DFT results

- zirconium telluride Zr₅Te₄ (I4/m), Ti at the Zr position (7-fold site), 1 in 15: HSE06 (remark: doubtful: it includes the strain energy of another functional's geometry) ΔE_sub 0.60 eV